Computed values

When a vanadium substitutional on germanium in argutite (germania) (1 of 8 replaced) is calculated with r2SCAN+D3(BJ), the energy of substitution is -2.25 eV. When a (010)-oriented surface of Zr4Co (Ibam) (6.3 Å thick film) is calculated with r2SCAN meta-GGA, the workfunction is 3.58 eV. We ran r2SCAN meta-GGA on neutral antisite germanium on the tin sublattice (GeSn) (site 2 of 3) in ordered Sn0.375Ge0.25Si0.375 (Pmm2) (supercell of 32 atoms) and found that its computed gap between the highest occupied and lowest unoccupied levels is 0.000 eV. As measured, WO3 (P21/c) has an electron mass of 0.9 m_e (298 K, approximate value). We ran r2SCAN+rVV10 on WO3 (P21/m) (remark: doubtful) and found that its electron band mass is 0.32 m₀. We ran r2SCAN meta-GGA on a nickel substitutional on copper (NiCu) (site 4 of 5) in CoCu7 (P2/m) (1 of 28 replaced) and found that its energy of substitution is -0.01 eV. When a neutral tin monovacancy (VSn) (14-fold site) in NbCo2Sn (Pmma) (supercell of 32 atoms) is calculated with DFT-LDA, the DOS within ~0.4 eV of E_F is 0.930 states/eV per atom, the spin polarisation of the electronic states near the Fermi level is -8.26 %, the net μ_spin per cell is 5.367 μB and the largest single-site spin moment (m_max) is 0.691 μB. When the (11-20) surface of InAl3N4 (R3m) (4.8 Å film) is calculated with MVS, the electron affinity χ is 3.60 eV. When Lu3Au5 (P-62m) is calculated with PET-OMAD-S (machine-learned potential), the C44 is 48.31 GPa, the frequency of the highest optical mode at Γ in the computed cell is 133.3 cm-1, the Poisson's ratio ν_H in the Hill approximation is 0.324, the isotropic aggregate V_P is 3.189 km/s, the polycrystalline transverse sound velocity is 1.627 km/s and the Debye temperature derived from elastic moduli is 197.9 K. We ran DFT-LDA on Cd2SnSe3S (P1) (remark: doubtful: it includes the strain energy of another functional's geometry) and found that its E_mix (ref. Cd2SnSe4 and Cd2SnS4, both I-4) is 1.629 meV atom⁻¹. We ran PBEsol+DMFT on a neutral interstitial fluorine atom (F_i) in SrRuCoO6 (P312) (supercell of 27 atoms) and found that its largest long-lived d-shell local moment in the paramagnetic state is 0.745 μB and its largest instantaneous d-electron local moment is 1.804 μB. When Li substituting for Rh in B2 RhAl (Pm-3m) (1 in 32) is calculated with r2SCAN+rVV10+SOC, the DOS within ~0.4 eV of E_F is 0.279 states/eV per atom. When an antimony substitutional on tin (SbSn) in MgCd3Sn2O8 (Imm2) (1 of 4 replaced) is calculated with GGA-PBEsol, the energy of substitution is 1.21 eV. When Mg2ZnHgSe2Te2 (Amm2) is calculated with HSE06 hybrid DFT, the ΔH_f is -0.84 eV atom⁻¹. We ran SOGGA on the (100) surface of Ga2AlNP2 (I-4m2) (3.6 Å film) and found that its electron affinity χ is 4.06 eV. We ran HSE06 hybrid DFT on the (11-20) surface of TlCdInBr6 (P312) (7.0 Å film) and found that its E_surf is 0.06 J/m^2. When a (010)-oriented surface of InAl2AsSb2 (Imm2) (12.9 Å thick film) is calculated with PBEsol+SOC, the ionization energy is 4.83 eV. When Ag2MnSnBr6 (R-3) is calculated with DD-r2SCANH, the largest single-site spin moment (m_max) is 4.551 μB. When In6Ga4As3P5Sb2 (Cm) is calculated with SevenNet-l3i5+D3(BJ) (machine-learned potential), the V/N is 25.9 Å³ per atom. When Zr substituting for W in WCoPt2 (I4/mmm) (1 in 9) is calculated with r2SCAN meta-GGA, the energy of substitution is -2.93 eV. We ran vdW-DF on a (10-10)-oriented surface of ScCuGe (P-62m) (11.1 Å thick film) (remark: doubtful) and found that its workfunction is 2.82 eV. In the lab, bulk BaCrO4 (Pnma) shows a band gap of 2.6 eV. We ran HSEsol on a (100)-oriented surface of barite-type barium chromate (13.5 Å thick film) and found that its computed energy band gap is 4.05 eV. When a neutral tellurium monovacancy (VTe) in a sheet of ZrSeTe (supercell of 36 atoms) is calculated with HSE06 hybrid DFT, the computed widest gap in the density of states around E_F is 0.782 eV and the computed gap between the highest occupied and lowest unoccupied levels is 0.000 eV. We ran HSE06 hybrid DFT on Al2BAs3 (Imm2) and found that its a is 3.760 Å, its b is 11.42 Å, its unit cell dimension c is 5.464 Å, its volumetric mass density is 4.099 g/cm3, its average nearest-neighbor distance is 2.216 Å and its shortest interatomic distance is 2.083 Å. We ran HSE06 hybrid DFT on a gallium substitutional on aluminum (GaAl) (next to 6 Al, 4 Ni and 4 Ru) in RuRhNiAl3 (P4mm) (1 of 12 replaced) and found that its energy of substitution is 0.68 eV. We ran r2SCAN meta-GGA on a (110)-oriented surface of Ge2SbTe4 (C2/m) (11.6 Å thick film) and found that its DOS within ~0.2 eV of E_F is 0.278 states/eV per atom. When a (11-20)-oriented surface of PdAg (P-6m2) (4.2 Å thick film) is calculated with BLYP, the computed energy band gap is 0.00 eV. We ran PET-OMat-S (machine-learned potential) on a (10-10)-oriented surface of HfNiAl (P-62m) (5.9 Å thick film) and found that its E_surf is 2.08 J/m^2. When a (110)-oriented surface of ZrAu (P4/mmm) (10.7 Å thick film) is calculated with DFT-LDA (remark: doubtful: it includes the strain energy of another functional's geometry), the E_surf is 1.69 J/m^2. When CrAsSe (P213) is calculated with r2SCAN meta-GGA, the lowest Γ-point phonon frequency excluding acoustic modes (imaginary reported as negative) is 103.9 cm-1. We ran PET-OMat-S (machine-learned potential) on Ir3Si2 (P-3m1) and found that its Voigt–Reuss–Hill shear modulus is 105.5 GPa, its Young's modulus E in the Hill approximation is 275.8 GPa, its C11 is 397.1 GPa, its C12 is 168.8 GPa, its C13 is 190.4 GPa and its C33 is 279.4 GPa. We ran optPBE-vdW on a (11-20)-oriented surface of La2Pd2SiAs (P-6m2) (4.3 Å thick film) and found that its DOS within ~0.2 eV of E_F is 0.763 states/eV per atom. When Hf5CN4 (C2/m) is calculated with r2SCAN+SOC, the DOS within ~0.2 eV of E_F is 0.258 states/eV per atom.